First-principles data

Formula, Symmetry, Case, Functional, Remark, Result
InGaZnO4 (R3m) with S on 6.25% of the O sites (3.1×10²¹ cm⁻³), -, "crystal with Ga and Zn in separate layers, periodic array of neutral dopants, site beside 1 Ga and 3 Zn, at the undoped r2SCAN lattice, site symmetry 3m, no spin-orbit coupling", LAK on r2SCAN geometries, "not checked against measurements; another form is close in energy, and other methods may prefer it", doping-induced valence band edge shift (aligned at the host cores) 0.347 eV; spectral weight P_Km(k) of the valence band edge state 64 %; sulfur character of the valence band edge 26 %; doping-induced conduction band edge shift (aligned at the host cores) 0.193 eV; unfolded weight at the conduction band edge E_c 94 %; S character at the bottom of the conduction band 2.4 %
CO2 adsorbed on amorphous SiO2 with 4.1 Si-CH3 per nm², -, "coverage 0.69 per nm², intact", rev-vdW-DF2//r2SCAN+rVV10, "not checked against measurements; one small patch, and a learned potential made the glass; at best metastable, as a reacted form is lower in r2SCAN+rVV10", adsorption energy (negative if bound) -0.29 eV
Cl-terminated Si0.5Ge0.5(100)-(2×1) with one Cl per dimer atom, -, "etch step (*Ge)SiCl3 → *GeCl + SiCl2(g) (SiCl2 leaving; once the site has reacted with 2 HCl), at the Si that starts bonded to Cl at 2.03, Cl at 2.03, Cl at 2.04 and Ge at 2.43 Å, whose 2.03 Å bond breaks, whose 2.43 Å bond breaks, 1.22 nm² cell", r2SCAN+rVV10, includes the strain of a crowded layer; may include the relief of strain in an etched pit; one random arrangement of the alloy, Ge–Cl distance of the newly created bond at the product geometry 2.20 angstrom
an isolated pair of neutral Ca atoms, -, "lowest electronic state found, relative to the separate atoms", scalar-relativistic MP2, not checked against measurements, V(r = 2.2 Å) 4.132 eV; V(r = 2.4 Å) 3.132 eV; V(r = 2.6 Å) 2.286 eV; V(r = 2.8 Å) 1.651 eV; V(r = 3 Å) 0.983 eV
m-ZrO2(-111) hydroxylated with 4.5 bridging OH nm⁻², -, "reaction Ru(tmm)(CO)3 → RuC7H6O3* (in which its C bonds to the surface's O; Ru(tmm)(CO)3 = tricarbonyl(trimethylenemethane)ruthenium), 1.33 nm² cell, gas at 10 Pa", transition-state theory on HSE06-D3(BJ)//r2SCAN+rVV10, r2SCAN+rVV10 missed its lab check on sticking probabilities; with estimated vibrations, decadic logarithm of the rate coefficient in s⁻¹ for reaction out of the adsorbed state at 250 °C 4.8
"Pt(MeCp)Me3 adsorbed on hydroxylated hexagonal La2O3(0001), with 10.0 OH per nm²", -, "coverage 0.83 per nm², intact", r2SCAN+rVV10, "one of several forms of this termination; the surface is metastable, as it has a lower form", "Q_Bader(adsorbate), net -0.02 e; VL shift upon adsorption -0.10 eV"
a-InGaZnO (In:Ga:Zn = 1:4:1), -, "Ga atom (bonded to 4 O; to 5 O without the defect; 2.73 Å from the defect) at interstitial H (charge +1; as a hydroxyl; nearest metals Ga at 2.5 Å, Ga at 2.5 Å, Ga at 2.7 Å, Ga at 2.7 Å and Ga at 2.8 Å)", r2SCAN, "not checked against measurements; a learned potential made the glass; without the cell's charged background, about 0.2 eV higher per unit of positive charge; with the core hole its sign may differ", initial-state Ga 1s binding energy relative to the average for gallium in the defect-free film 0.07 eV; initial-state gallium 1s core-electron binding energy minus that of the same atom without the defect 0.45 eV
gas-phase reaction PI3 + H2O → PI2(OH) + HI, -, -, PBE0-D3(BJ), not checked against measurements, ΔH(298 K) of reaction 8.5 kJ/mol; reaction entropy at a temperature of 298 K and a pressure of 1 bar 5 J/(mol K)
amorphous InGaZnO4 of low density (5.53 g/cm³), -, "O atom (bonded to 1 In, 1 Ga and 2 Zn; to 1 In, 1 Ga and 1 Zn without the defect; 2.52 Å from the defect) at an O vacancy holding two H (charge +2; as one H on metal and a hydroxyl; the missing O was bonded to 1 Ga and 2 Zn; nearest metals Ga at 2.1 Å, Zn at 2.2 Å, Zn at 2.5 Å, Zn at 3.3 Å and Ga at 3.9 Å)", r2SCAN, "such values missed their lab check; a learned potential made the glass; the sign means little, as η is near 1", electric quadrupole coupling constant C_Q of the O-17 nucleus 2.63 MHz; EFG asymmetry parameter η 0.96
H-passivated 4H-SiC(0001) surface with bilayer steps, -, "reaction Cl(g) + H* → HCl(g) (abstraction by a radical) at a surface C atom at a step's edge, 2.62 nm² cell", HSE06-D3(BJ)//r2SCAN+rVV10, r2SCAN+rVV10 missed its lab check on barriers; a barrierless path may exist; a higher saddle may lie on the way; other bonds change too, "E_act, measured from the start of the reaction coordinate 0.68 eV; E_TS − E(separated reactants) -0.26 eV; reverse activation energy from an intermediate 0.49 eV; overall activation energy, largest rise from any state to a later one, with desorption included 0.87 eV"
gaseous CH2CHC(CH2)2, -, -, ωB97M-V//ωB97X-D3(BJ), not checked against measurements, adiabatic electron affinity E_ea 0.66 eV
the reaction CH3N(CH)NH* → CH3N(CH)N* + H* on Pt(111), -, -, harmonic transition-state theory on RPBE//rev-vdW-DF2, -, "log10 k_fwd (s⁻¹) at 200 °C 5.7; log10 k_fwd (s⁻¹) at 300 °C 7.1; log10 k_fwd (s⁻¹) at 400 °C 8.0; log10 k_b (s⁻¹ per site, unit coverages) at 300 °C 6.6"
gas-phase ion-pair formation e⁻ + SiMe2(NMe2)2 → SiMe(NMe2)2⁺ + CH3⁻ + e⁻, -, -, CCSD(T)//ωB97X-D3(BJ), not checked against measurements, thermochemical reaction threshold ΔE(0 K) 8.95 eV
CH4 on Si-terminated tetragonal MoSi2(112) in the presence of preadsorbed oxygen (14.5 × 10¹⁴ atoms/cm²), -, 1.24 nm² cell, optB88-vdW//rev-vdW-DF2, the same calculation in rev-vdW-DF2 missed its lab check on clean surfaces; the surface itself rearranges; the layer has a lower arrangement that the search missed; may include a further rebuilding of the surface, adsorption energy E_ads (negative = bound) -0.25 eV; ΔE_ads relative to the clean surface (positive = weaker adsorption) -0.07 eV
amorphous HfO2 with 6.7 OH per nm², -, "inhibitor layer of methanethiol (bound by MeSH + OH* → CH3S* + H2O), 1.19 nm² cell", rev-vdW-DF2//r2SCAN+rVV10, r2SCAN+rVV10 missed its lab check on layers' densities and losses; one patch of a glass that a learned potential made, incremental reaction energy per molecule from 0 to 0.8 molecules per nm² 0.08 eV; incremental reaction energy per molecule from 0.8 to 1.7 molecules per nm² 0.14 eV; incremental reaction energy per molecule from 1.7 to 2.5 molecules per nm² -0.12 eV; incremental reaction energy per molecule from 2.5 to 3.3 molecules per nm² 0.27 eV; incremental reaction energy per molecule from 3.3 to 4.2 molecules per nm² 0.67 eV
CH2CH2OH* dissociation to CH2CHOH* + H* at the (110) surface of molybdenum, -, -, harmonic transition-state theory on RPBE//rev-vdW-DF2, -, "log10 k_fwd (s⁻¹) at 200 °C 10.3; log10 k_fwd (s⁻¹) at 300 °C 10.7; log10 k_fwd (s⁻¹) at 400 °C 11.0; log10 k_b (s⁻¹ per site, unit coverages) at 300 °C 5.9"
GaAs, F-43m, "in tension along [110], other stresses relaxed", PBEsol, -, Cauchy stress at 1% tensile strain 1.12 GPa; Cauchy stress at 2.5% tensile strain 2.61 GPa; Cauchy stress at 5% tensile strain 4.89 GPa; Cauchy stress at 7.5% tensile strain 6.82 GPa; Cauchy stress at 10% tensile strain 8.44 GPa; Cauchy stress at 12.5% tensile strain 9.75 GPa
aqueous cleavage of the P-O bond of [PH(O)2-OCH2CH3]⁻ by OH⁻, -, "3 further explicit waters, etchant at 1 mol/L, associative path", PBE0-D3(BJ)/SMD//B3LYP-D4, this method missed its lab check; continuum solvation is poor at so high a charge, Gibbs free energy of the reactant complex relative to the separated reactants at 25 °C 27.2 kJ/mol; Gibbs free energy of the intermediate (adduct) relative to the separated reactants at 25 °C 121.4 kJ/mol; free energy of the product complex with respect to the isolated reactants at 25 °C -21.7 kJ/mol
Ir(CH2CHCH2)(CH2CHCH)* on Ir(111), -, -, rev-vdW-DF2, -, shortest adsorbate-surface Ir-Ir bond length 2.43 angstrom; shortest C–Ir bond length between adsorbate and surface 2.12 angstrom; longest intra-adsorbate Ir-C bond length 2.17 angstrom; length of the longest C-C bond within the adsorbed species 1.48 angstrom
substitutional Mg on Ni sites at the Σ3 (112)[1-10] STGB in CsCl-structured NiAl, -, 2.49 solute atoms per nm², PBEsol + Landauer transport, the same calculation in r2SCAN missed its lab check on pure metals' clean boundaries; may not be converged, added area-specific resistance vs. the undoped boundary 0.062 fΩ m²; resistance–area product (RA) 0.342 fΩ m²; mean electron reflection probability 26.4 %; Landauer conductance per unit cross-sectional area 0.7723 ×10¹⁵ S/m²
interstitial O2 molecule in a-InZnO with In:Zn = 1:5, -, "mean over sites beside voids, Fermi level at the conduction band minimum, against O2 gas", HSE06, "a learned potential made the glass; not checked against measurements, and a related check on crystals missed; without dispersion", defect formation energy E^f[X^q] for q = -1 0.60 eV; defect formation energy E^f[X^q] for q = -2 0.25 eV
gaseous BH3(PH3), -, name: trihydrido(phosphine)boron, ωB97M-V//ωB97X-D3(BJ), -, "ΔE_relax (cation, neutral geometry → cation geometry) -1.60 eV"
clean TiN(100) surface, -, "reaction TiI4 → TiI3* + I*, 1.16 nm² cell", r2SCAN+rVV10, this method missed its lab check on barriers, activation energy from the adsorbed state 0.75 eV; energy of the transition state with respect to the separated reactants -3.74 eV
an antiparallel bilayer of HfSe2 in AbC AcB stacking, -, "at +4% biaxial strain, sites lettered from the bottom, anions in capitals", rev-vdW-DF2 with spin-orbit coupling, not checked against measurements, valence-band maximum (VBM) at Γ vs. vacuum above the slab -5.769 eV; layer 1 contribution to the VBM (layers counted from the bottom) 68 %; layer 2 contribution to the VBM (layers counted from the bottom) 32 %; M-valley conduction band edge E_c relative to the vacuum level on the upper side -5.085 eV; layer 1 character of the conduction-band minimum (bottom layer = 1) 23 %; layer 2 character of the conduction-band minimum (bottom layer = 1) 77 %